{"compound": "BaNi2Ge2O8", "space_group": "P-1", "method": "r2SCAN+U", "net magnetization [μB per atom]": 0.0}